| compound | space group | case | experimental value | method | remark | result |
|---|---|---|---|---|---|---|
| orthorhombic MgYCu | Pbcm | - | - | HSE | - | average DOS within approximately ±0.4 eV of the Fermi level 0.534 states/eV per atom |
| hexagonal Fe₆SiSnGe | P6̄ | - | - | WC | - | heat of formation -0.10 eV atom⁻¹ |
| CuAl2-type FeGe₂ | - | Hf incorporated on the Fe sublattice (HfFe), 1-in-8 replacement | - | PBEsol+DMFT | - | largest lasting magnetic moment of any d shell in the paramagnetic regime 1.259 μ_B; largest instantaneous d-shell moment m_inst 2.025 μ_B |
| PdTl2F6 | Fm-3m | (110) surface, 12.1 Å film | - | r2SCAN+SOC | doubtful: it includes the strain energy of another functional's geometry | surface energy 0.14 J/m2 |
| rhombohedral In₄GaAl₂As₇ | R3m | neutral In-site vacancy (VIn) (site 3 of 4), 42-atom supercell | - | r²SCAN | doubtful: the moment doesn't fit the electron count, so bands are partly filled on this k-mesh | net spin magnetic moment per cell 0.555 μ_B; maximum local spin moment 0.117 μ_B |
| tetragonal KReCl₄F₂ | I4/mmm | - | - | SevenNet-0 (machine-learned potential) | - | shear modulus (VRH average) 3.23 GPa; Young's modulus E in the Hill approximation 8.63 GPa; highest Gamma-point phonon wavenumber of the calculated cell 531.6 cm⁻¹; Poisson's ratio (Voigt–Reuss–Hill average) 0.338 |
| Mn5ZnGa4 | P4/mmm | (110) surface, 7.6 Å film | - | r²SCAN | - | surface energy 1.26 J/m2 |
| orthorhombic Sr₂AgGa₄Ge₃ | C222 | Si incorporated on the Ge sublattice (SiGe) (4-fold site), 1-in-9 replacement | - | SOGGA | - | ΔE_sub 0.24 eV |
| rhombohedral GdTlSe₂ | R3̄m | - | a = 4.23, c = 23.13 Å (α-NaFeO2 type); GdTlSe2 (monoclinic): density 7.13 g/cm³ (X-ray) | GGA-PBEsol | - | unit cell dimension a 4.149 Å; c 22.77 Å; ρ 7.624 g/cm^3; mean distance to the closest neighbouring atom 2.970 Å; shortest interatomic distance 2.875 Å |
| tetragonal Ag₂CuPTe₄ | I4̄ | Cd incorporated on the Ag sublattice (CdAg) (site 2 of 2), 1-in-8 replacement | - | r²SCAN | - | unit cell dimension a 6.315 Å; c 11.67 Å; mean dopant-site bond length (CN = 4) 2.871 Å; ΔV/V (per-atom volumes) 1.240 % |
| tetragonal Fe₅GaAl₂ | I4/mmm | neutral Fe-site vacancy (VFe) (next to 8 Fe), 32-site supercell, all Δμ = 0 relative to the elemental phases | - | HSE | doubtful: it includes the strain energy of another functional's geometry | E_form -0.48 eV |
| (0001) rhombohedral Ca₄Pt₂Pd surface | R3̄m | 7.9 Å thick layer | - | r²SCAN | - | surface energy 0.59 J/m2 |
| SrScSb | P4/nmm | - | - | r²SCAN | - | calculated E_gap 0.00 eV |
| tetragonal Sr₃SiO₅ | P4/ncc | Ir incorporated on the Sr sublattice (IrSr) (6-fold site), 1-in-12 replacement | - | r²SCAN | doubtful: differences from other cells or methods may come from unequal k-meshes, smearings or other settings | maximum local spin moment 0.625 μ_B |
| hexagonal Hf₆MnP₂ | P6̄2m | - | - | HSE | - | magnetization M 0.34 μB per atom |
| cubic Cs₂TaBr₆ | Fm3̄m | - | - | r²SCAN | - | unit cell dimension a 10.85 Å; ρ 4.823 g/cm^3; mean distance to the closest neighbouring atom 2.852 Å; shortest interatomic distance 2.570 Å |